When the model's 39 N atoms bonded to six Ti in the electrode in a stack of amorphous HfO2 capacitor with TiN(001) electrodes is calculated with PBEsol on r²SCAN geometries (remark: atoms' shifts narrowly missed their lab check; one small model of the interface; the stack has a lower, rebuilt form), the mean initial-state N 1s binding-energy shift (relative to the mean line inside the electrode) is 0.08 eV, the lowest initial-state N 1s binding-energy shift (relative to the mean line inside the electrode) is -0.09 eV and the highest initial-state N 1s binding-energy shift (relative to the mean line inside the electrode) is 0.19 eV.

When the model's 4 N atoms bonded to three Ga and one Si in the Al0.25Ga0.75N in a stack of Si3N4 on the polar faces of Al0.25Ga0.75N is calculated with PBEsol on HSE06 geometries (remark: atoms' shifts narrowly missed their lab check; one small model of the interface), the mean initial-state N 1s binding-energy shift (relative to the mean line inside the Al0.25Ga0.75N) is 0.60 eV, the lowest initial-state N 1s binding-energy shift (relative to the mean line inside the Al0.25Ga0.75N) is 0.36 eV and the highest initial-state N 1s binding-energy shift (relative to the mean line inside the Al0.25Ga0.75N) is 0.86 eV.

When the model's 20 N atoms bonded to two Si and one H in the amorphous Si3N4 in a stack of Si3N4-on-silicon system with (111) substrate orientation is calculated with PBEsol on HSE06 geometries (remark: atoms' shifts narrowly missed their lab check; one small model of the interface), the mean initial-state N 1s binding-energy shift (relative to the mean line inside the amorphous Si3N4) is 0.04 eV, the lowest initial-state N 1s binding-energy shift (relative to the mean line inside the amorphous Si3N4) is -0.42 eV and the highest initial-state N 1s binding-energy shift (relative to the mean line inside the amorphous Si3N4) is 0.47 eV.

When the model's 14 N atoms bonded to two Si and one Al in the amorphous Si3N4 in a stack of amorphous Al2O3 on amorphous Si3N4 is calculated with PBEsol on HSE06 geometries (remark: atoms' shifts narrowly missed their lab check; one small model of the interface), the mean initial-state N 1s binding-energy shift (relative to the mean line inside the amorphous Si3N4) is 0.04 eV, the lowest initial-state N 1s binding-energy shift (relative to the mean line inside the amorphous Si3N4) is -0.70 eV and the highest initial-state N 1s binding-energy shift (relative to the mean line inside the amorphous Si3N4) is 0.81 eV.

We ran PBEsol on r²SCAN geometries on the model's 12 N atoms bonded to five Ti in the electrode in a stack of amorphous Al2O3 capacitor with TiN(001) electrodes (remark: atoms' shifts narrowly missed their lab check; one small model of the interface; the stack has a lower, rebuilt form) and found that its mean initial-state N 1s binding-energy shift (relative to the mean line inside the electrode) is -0.25 eV, its lowest initial-state N 1s binding-energy shift (relative to the mean line inside the electrode) is -0.41 eV and its highest initial-state N 1s binding-energy shift (relative to the mean line inside the electrode) is -0.11 eV.

We ran PBEsol on HSE06 geometries on the model's 72 N atoms bonded to four Ga in the GaN in a stack of fully strained Al0.5Ga0.5N on (0001) GaN (remark: atoms' shifts narrowly missed their lab check; one small model of the interface; the alloy is an ordered stand-in) and found that its mean initial-state N 1s binding-energy shift (relative to the mean line inside the GaN) is 0.01 eV, its lowest initial-state N 1s binding-energy shift (relative to the mean line inside the GaN) is -0.11 eV and its highest initial-state N 1s binding-energy shift (relative to the mean line inside the GaN) is 0.10 eV.

When the model's 35 N atoms bonded to six Ta in the electrode in a stack of monoclinic HfO2(001) sandwiched between TaN(001) electrodes is calculated with PBEsol on r²SCAN geometries (remark: atoms' shifts narrowly missed their lab check; one small model of the interface; the stack has a lower, rebuilt form), the mean initial-state N 1s binding-energy shift (relative to the mean line inside the electrode) is 0.19 eV, the lowest initial-state N 1s binding-energy shift (relative to the mean line inside the electrode) is -0.32 eV and the highest initial-state N 1s binding-energy shift (relative to the mean line inside the electrode) is 0.55 eV.

When the model's 38 N atoms bonded to six Ta in the electrode in a stack of amorphous Al2O3 film with TaN(001) top and bottom electrodes and 4.8 × 10¹⁴ cm⁻² of extra oxygen is calculated with PBEsol on r²SCAN geometries (remark: atoms' shifts narrowly missed their lab check; one small model of the interface; the stack has a lower, rebuilt form), the mean initial-state N 1s binding-energy shift (relative to the mean line inside the electrode) is 0.01 eV, the lowest initial-state N 1s binding-energy shift (relative to the mean line inside the electrode) is -0.27 eV and the highest initial-state N 1s binding-energy shift (relative to the mean line inside the electrode) is 0.26 eV.